Computed values

We ran LAK on r2SCAN geometries on an O atom (bonded to 1 Ga and 3 Zn; 3.15 Å from the defect) at an O vacancy (charge 0; the missing O was bonded to 1 In, 1 Ga and 1 Zn; nearest metals Zn at 2.2 Å, In at 2.2 Å, Ga at 2.6 Å, Zn at 3.2 Å and Zn at 3.3 Å) in amorphous InGaZnO4 of low density (5.53 g/cm³) (remark: such values missed their lab check; a learned potential made the glass; it may ionize in a larger cell) and found that its quadrupole coupling C_Q of ¹⁷O is -2.48 MHz.
We ran HSE06 on r2SCAN geometries on an O atom (bonded to 3 Ga at 1.87 to 1.93 Å) in In-Ga-Zn oxide (amorphous, 2:2:1 metal atomic ratio) (quenched structure 8, no defects) (remark: such values missed their lab check; a learned potential made the glass) and found that its quadrupole coupling C_Q of ¹⁷O is 6.19 MHz.
When an O atom (of a hydroxyl; neighbours Zn at 1.98 Å (which has 4 O), Zn at 2.00 Å (4 O), Zn at 2.09 Å (4 O); H at 1.022 Å; 1.02 Å from the defect) at interstitial H (charge +1; as a hydroxyl; nearest metals Zn at 2.3 Å, Zn at 2.3 Å, Zn at 2.7 Å, Zn at 2.7 Å and Ga at 2.8 Å) in In-Ga-Zn oxide (amorphous, 2:1:3 metal atomic ratio) is calculated with r2SCAN (remark: such values missed their lab check; a learned potential made the glass), the quadrupole coupling C_Q of ¹⁷O is -2.87 MHz and the field-gradient asymmetry η is 0.86.
When an O atom (bonded to 1 In and 2 Ga; 3.25 Å from the defect) at an O vacancy holding one H (charge -1; as H on metal; the missing O was bonded to 2 In and 1 Ga; nearest metals Ga at 1.5 Å, In at 1.7 Å, In at 2.3 Å, Ga at 3.8 Å and In at 3.9 Å) in In-Ga-Zn oxide (amorphous, 2:1:1 metal atomic ratio) is calculated with HSE06 on r2SCAN geometries (remark: such values missed their lab check; a learned potential made the glass; metals trap two of the electrons, and in HSE06 such forms are almost never as stable as charge +1), the quadrupole coupling C_Q of ¹⁷O is 5.12 MHz.
We ran HSE06 on r2SCAN geometries on an O atom (bonded to 4 In; 3.32 Å from the defect) at an O vacancy holding two H (charge +2; as one H on metal and a hydroxyl; the missing O was bonded to 2 In and 2 Zn; nearest metals In at 2.0 Å, Zn at 2.1 Å, In at 2.7 Å, Zn at 3.3 Å and Zn at 3.4 Å) in amorphous In-Zn-O with In:Zn = 2:1 (remark: such values missed their lab check; a learned potential made the glass) and found that its quadrupole coupling C_Q of ¹⁷O is -2.43 MHz.
We ran HSE06 on r2SCAN geometries on an O atom (bonded to 1 In, 1 Ga and 2 Zn; 3.35 Å from the defect) at interstitial H (charge +1; as a hydroxyl; nearest metals Ga at 2.4 Å, Zn at 2.4 Å, Zn at 2.6 Å, Ga at 3.2 Å and Zn at 3.4 Å) in In-Ga-Zn oxide (amorphous, 1:3:6 metal atomic ratio) (remark: such values missed their lab check; a learned potential made the glass) and found that its quadrupole coupling C_Q of ¹⁷O is -1.90 MHz.
We ran LAK on r2SCAN geometries on an O atom (bonded to 1 In, 1 Ga and 2 Zn; 3.09 Å from the defect) at interstitial H (charge -1; as H on metal; nearest metals In at 1.8 Å, In at 2.0 Å, Zn at 3.0 Å, Zn at 3.0 Å and Zn at 3.2 Å) in In-Ga-Zn oxide (amorphous, 1:1:4 metal atomic ratio) (remark: such values missed their lab check; a learned potential made the glass; usually not the lowest form at this charge; includes a lasting rearrangement of the glass) and found that its quadrupole coupling C_Q of ¹⁷O is 2.86 MHz.
When an O atom (bonded to 3 In; 3.93 Å from the defect) at an O vacancy holding one H (charge -1; as H on metal; the missing O was bonded to 2 In and 1 Zn; nearest metals In at 2.0 Å, Zn at 2.3 Å, In at 2.5 Å, Ga at 2.8 Å and Ga at 3.4 Å) in In-Ga-Zn oxide (amorphous, 3:2:1 metal atomic ratio) is calculated with LAK on r2SCAN geometries (remark: such values missed their lab check; a learned potential made the glass; it may ionize in a larger cell; metals trap two of the electrons, and in HSE06 such forms are almost never as stable as charge +1), the quadrupole coupling C_Q of ¹⁷O is 4.11 MHz.
When an O atom (bonded to 3 Ga; 2.60 Å from the defect) at interstitial H (charge -1; as H on metal; nearest metals Zn at 1.7 Å, Zn at 1.8 Å, Ga at 2.5 Å, Zn at 3.1 Å and Ga at 3.3 Å) in amorphous Ga-Zn oxide (Ga:Zn = 1:1) is calculated with HSE06 on r2SCAN geometries (remark: such values missed their lab check; a learned potential made the glass; usually not the lowest form at this charge), the quadrupole coupling C_Q of ¹⁷O is 6.34 MHz.
We ran HSE06 on r2SCAN geometries on an O atom (bonded to 3 Ga at 1.89 to 2.02 Å) in amorphous In-Ga-O with In:Ga = 1:5 (quenched structure 2, no defects) (remark: such values missed their lab check; a learned potential made the glass) and found that its quadrupole coupling C_Q of ¹⁷O is 6.37 MHz.
When an O atom (bonded to 2 In and 2 Zn; 3.33 Å from the defect) at interstitial H (charge -1; as a hydroxyl; nearest metals In at 2.7 Å, In at 2.8 Å, In at 2.9 Å, In at 3.0 Å and Zn at 3.1 Å) in In-Ga-Zn oxide (amorphous, 3:1:1 metal atomic ratio) is calculated with HSE06 on r2SCAN geometries (remark: such values missed their lab check; a learned potential made the glass; metals trap two of the electrons, and in HSE06 such forms are almost never as stable as charge +1; includes a lasting rearrangement of the glass), the quadrupole coupling C_Q of ¹⁷O is 2.37 MHz.
We ran HSE06 on r2SCAN geometries on an O atom (bonded to 1 In, 1 Ga and 1 Zn; 3.04 Å from the defect) at an O vacancy (charge +2; the missing O was bonded to 2 In and 1 Ga; nearest metals In at 2.3 Å, In at 2.4 Å, Ga at 2.6 Å, Zn at 3.4 Å and Ga at 3.5 Å) in In-Ga-Zn oxide (amorphous, 3:1:2 metal atomic ratio) (remark: such values missed their lab check; a learned potential made the glass) and found that its quadrupole coupling C_Q of ¹⁷O is 5.25 MHz.